ωB97X-D3(BJ) run on the gas-phase ligand exchange TaH(CH3O)4 + BH3 → TaH2(CH3O)3 + BH2OCH3 finished: length of the newly formed Ta–H bond in the first product = 1.79 angstrom, Ta-H Mayer BO (bond formed, product 1) = 0.98, Hirshfeld partial charge on the Ta atom of the first product = 0.70 e, length of the new boron–oxygen bond in the second reaction product = 1.34 angstrom, MBO(B–O) for the new bond in the second product = 1.38, Hirshfeld charge of the boron atom in the second product = 0.19 e